DD-r²SCAN gives Ga on Si's site next to a vacancy of C in 4H-SiC [P63mc] (in its lowest form at each charge) (remark: not checked against measurements) a lowest eigenvalue of the elastic dipole tensor in charge state +1, with the Fermi level at the VBM (positive for lattice expansion) of 0.7 eV, a P2 (principal elastic dipole components ordered P1 ≤ P2 ≤ P3, positive = expansive), q = +1, EF = E_VBM of 3.5 eV and a maximum principal elastic dipole, charge +1, EF − E_VBM = 0 (positive for expansion) of 4.7 eV.
DD-r²SCAN predicts that Mg on Al's site next to a vacancy of Al in alpha-Al2O3 [R-3c] (in its lowest form at each charge) (remark: the spin is unsure; the supercell may bias an open shell's anisotropy; not checked against measurements) has a lowest eigenvalue of the elastic dipole tensor in charge state -1, with the Fermi level at the VBM (positive for lattice expansion) of -2.2 eV, a P2 (principal elastic dipole components ordered P1 ≤ P2 ≤ P3, positive = expansive), q = -1, EF = E_VBM of 13.6 eV and a maximum principal elastic dipole, charge -1, EF − E_VBM = 0 (positive for expansion) of 21.2 eV.
DD-r²SCAN predicts that a titanium-for-hafnium substitution complexed with a strontium-for-hafnium substitution (Ti_Hf–Sr_Hf) in orthorhombic HfO₂ (hafnia) [Pca2₁] (in its lowest form at each charge) (remark: the pair may not be bound; the supercell may bias an open shell's anisotropy; not checked against measurements) has a lowest eigenvalue of the elastic dipole tensor in charge state -3, with the Fermi level at the VBM (positive for lattice expansion) of 15.8 eV, a P2 (principal elastic dipole components ordered P1 ≤ P2 ≤ P3, positive = expansive), q = -3, EF = E_VBM of 21.5 eV and a maximum principal elastic dipole, charge -3, EF − E_VBM = 0 (positive for expansion) of 30.8 eV.
HSE06 gives interstitial hydrogen complexed with a gallium vacancy (Hᵢ–V_Ga) in zinc-blende gallium arsenide [F-43m] (in its lowest form at each charge) (remark: the spin is unsure) a P_min (q = 0), lowest principal value of the elastic dipole tensor Pij (P > 0 for expansion) of -3.9 eV, a middle principal value of the elastic dipole tensor Pij at q = 0 (positive = expands the crystal) of -3.9 eV and a largest principal value of the elastic dipole tensor in charge state 0 (positive for lattice expansion) of 1.2 eV.
HSE06 predicts that Cd on Ga's site next to interstitial F in wurtzite GaN [P63mc] (in its lowest form at each charge) (remark: the spin is unsure; not checked against measurements) has a P_min (q = 0), lowest principal value of the elastic dipole tensor Pij (P > 0 for expansion) of 19.5 eV, a middle principal value of the elastic dipole tensor Pij at q = 0 (positive = expands the crystal) of 20.7 eV and a largest principal value of the elastic dipole tensor in charge state 0 (positive for lattice expansion) of 31.6 eV.